First-principles data

Task: estimate the r2SCAN result for Fe2Rh3Cu [P4/mmm, tetragonal].
Answer: average Bader volume of Fe 10.1 Å3, average Bader volume of Rh 16.0 Å3 and average Bader volume of Cu 10.8 Å3

Q: What does r2SCAN+rVV10 give for ZrTa2Se6 [C2/m, monoclinic]?
A: The average Bader volume of Zr is 13.1 Å3, the average Bader volume of Ta is 13.7 Å3 and the average Bader volume of Se is 28.0 Å3.

Task: estimate the r2SCAN result for La23Mg4Ni7 [P63mc].
Answer: average Bader volume of La 31.1 Å3, average Bader volume of Mg 29.8 Å3 and average Bader volume of Ni 25.9 Å3

Q: What does r2SCAN give for CaAl2SiN4 [Pmn2_1, orthorhombic]?
A: The average Bader volume of Ca is 11.6 Å3, the average Bader volume of Al is 4.1 Å3, the average Bader volume of Si is 3.3 Å3 and the average Bader volume of N is 17.1 Å3.

Q: What does r2SCAN give for CeCo4B [P6/mmm, hexagonal]?
A: The average Bader volume of Ce is 17.8 Å3, the average Bader volume of Co is 12.1 Å3 and the average Bader volume of B is 7.9 Å3.

Q: What does r2SCAN+rVV10 give for RbKVSeS2 [C2/m, monoclinic]?
A: The average Bader volume of Rb is 28.9 Å3, the average Bader volume of K is 21.5 Å3, the average Bader volume of V is 10.6 Å3, the average Bader volume of Se is 43.6 Å3 and the average Bader volume of S is 35.6 Å3.

Q: What does r2SCAN give for CuZn2Ga6 [R3, rhombohedral]?
A: The average Bader volume of Cu is 14.7 Å3, the average Bader volume of Zn is 15.9 Å3 and the average Bader volume of Ga is 17.9 Å3.

Q: What does r2SCAN+rVV10 give for RbZnSnCl5 [C2/c, monoclinic]?
A: The average Bader volume of Rb is 29.0 Å3, the average Bader volume of Zn is 12.7 Å3, the average Bader volume of Sn is 22.6 Å3 and the average Bader volume of Cl is 34.8 Å3.